Simulation summary

| Crystal | Case | Method | Remark | Result |
|---|---|---|---|---|
| the gas-phase reaction CH3NC(CH3)NCO → CH3NCCH2 + NHCO | - | ωB97M-V | this method missed its lab check on main-group barriers | ΔH‡_298 (single step) 178.3 kJ/mol; ΔS‡(298 K, 1 bar), single step 9 J/(mol K) |
| the aqueous cleavage of the Si-Ge bond of SiH(GeH3)(SiH3)-GeH3 (a cluster model of SiGe) by F⁻ | 3 further explicit waters, etchant at 1 mol/L, associative path | LC-ωPBE-D3(BJ)/SMD//B3LYP-D4 | this method missed its lab check | Gibbs energy change ΔG for forming the prereaction complex from the separated reactants at 25 °C 35.0 kJ/mol; relative Gibbs energy of TS1 (Si-F formation, 25 °C, separated reactants taken as zero) 69.8 kJ/mol; ΔG for forming the first intermediate, an adduct, from the separate reactants at 25 °C 65.5 kJ/mol; ΔG of the second intermediate vs. separated reactants (bond broken, new group bound to the center, 25 °C) 100.8 kJ/mol; third transition-state free energy at 25 °C for silicon–oxygen bond formation with hydrogen transfer, referenced to infinitely separated reactants 114.9 kJ/mol; relative free energy of the product complex (PC) at 25 °C, with the sum of the isolated reactants set to zero 13.2 kJ/mol |